Task: estimate the DFT (PBEsol) result for the band of the Ga-O stretch of O bonded to Ga and Hf (mixed with the bend of OH bonded to Hf; the lower in wavenumber of 2 such; 2 modes per cell) at the reacting site after the step Hf-O-H* + GaMe3 → Hf-O-GaMe2* + CH4 (earlier: HfCl4 binds at O-H and loses Cl as HCl, then H2O replaces the grafted group's Cl with OH, releasing HCl (three times)) on α-cristobalite SiO2(101) with 4.9 single silanols per nm² (1.6 nm² cell) (remark: such values missed their lab check in r2SCAN+rVV10; the product may have lower forms; less sure, as it couples to atoms that were held).
Answer: intensity-weighted mean harmonic frequency 502 cm⁻¹